Calculated properties

Calculations on CeAg₂Cd in Fm-3m, #225 with r2SCAN yield a magnetization M of 0.34 μ_B/atom. Calculations on Fe$_{2}$Co$_{3}$Ge in P-3m1, trigonal (-3% [0001] uniaxial strain) with LDA yield a magnetization M of 1.69 μ_B/atom. Calculations on CoCrN$_{2}$ in P6$_{3}$mc, hexagonal (fixed CoMoN$_{2}$ cell) with HSE06 yield a magnetization M of 0.75 μ_B/atom. Calculations on TiV$_{2}$MoO$_{6}$ in R3, rhombohedral (biaxial ε$_{∥}$ = -1.2%, (11-20) plane) with r2SCAN (remark: doubtful) yield a magnetization M of 0.20 μ_B/atom.